Calculated properties

formula & space group & case & functional & result \\
\hline
FeB-type TiSi & Pnma & +1.12% shear strain between [100] and [010] & revTPSS & density of states within about 0.2 eV of the Fermi level 0.289 states/eV per atom; energy relative to the unstrained cell 0.976 meV/atom; shear stress 1.923 GPa \\
Ta4ZnPd5 & Cmmm & - & PBEsol & density of states within about 0.2 eV of the Fermi level 0.773 states/eV per atom; shear modulus (Hill average) 67.66 GPa; Young's modulus (Hill average) 182.8 GPa; Poisson's ratio (Hill average) 0.351; longitudinal speed of sound in a polycrystal 4.567 km/s; transverse speed of sound in a polycrystal 2.188 km/s \\
Pd$_{2}$InGa & P4/mmm, No. 123 & - & r2SCAN-L & density of states within about 0.2 eV of the Fermi level 0.391 states/eV per atom; mean Fermi velocity 7.445 10⁵ m/s \\
MgSnS$_{2}$ & R$\bar{3}$m, No. 166 & at 2 GPa & LDA & density of states within about 0.2 eV of the Fermi level 0.041 states/eV per atom \\
BaAl & I4/mmm, No. 139 & - & rMGGAC & density of states within about 0.2 eV of the Fermi level 0.882 states/eV per atom \\
ZrMoSe$_{3}$Te & P3m1, No. 156 & +0.5% (0001) biaxial strain & HSE03 & density of states within about 0.2 eV of the Fermi level 0.270 states/eV per atom \\
Ag3Zn2Al & Cmmm & - & PBEsol+D3(BJ) & density of states within about 0.2 eV of the Fermi level 0.208 states/eV per atom \\
HfZrTa2Si2 & I4mm & - & r2SCAN & density of states within about 0.2 eV of the Fermi level 0.410 states/eV per atom \\